When K₂In₂Sb₂O (C2/m) is calculated with r2SCAN+rVV10, the shortest In–O bond length is 2.09 angstrom, the shortest In–Sb bond length is 2.85 angstrom and the shortest K–O bond length is 2.97 angstrom.